Computed values

anatase (titanium dioxide), yttrium-on-titanium substitution complexed with a hydrogen interstitial, +1 charge state, S = 1/2, symmetry close to Cs; PBEsol on HSE06 geometries (remark: a lower, rearranged state exists); N↑ − N↓ summed over all H atoms 0.00 electrons; N↑ − N↓ summed over all O atoms 1.05 electrons; N↑ − N↓ summed over all Ti atoms -0.05 electrons; N↑ − N↓ summed over all Y atoms 0.00 electrons